Simulation summary

## 4H-SiC (space group P63mc), Ca on C's site, 4H polytype, hexagonal (h) C site, charge -1, 1 unpaired electron, Ca relaxed off the site
DFT-r2SCAN results
remark: its structure depends on the supercell's size
shortest Ca–C distance among the neighbors of Ca and of its initial site: 2.40 Å
calcium–silicon separation (2 closest Si atoms neighbouring Ca or its initial position): 2.47 Å
Ca–C distance for the 2nd nearest C atom among the neighbors of Ca and of its initial site: 2.49 Å
Ca–Si distance for the 3rd nearest Si atom among the neighbors of Ca and of its initial site: 2.57 Å
calcium–silicon separation for the 4th closest Si in the combined coordination environment of Ca and its unrelaxed site: 2.67 Å